{"compound": "CsHgScI6", "space_group": "P2/m, No. 10", "method": "rev-vdW-DF2", "computed electronic band gap [eV]": 0.30}
{"compound": "Rh3CdIn2", "space_group": "P-3m1, No. 164", "method": "anisotropic Eliashberg theory in PBEsol", "superconducting transition temperature from anisotropic Eliashberg theory [K]": 0.0}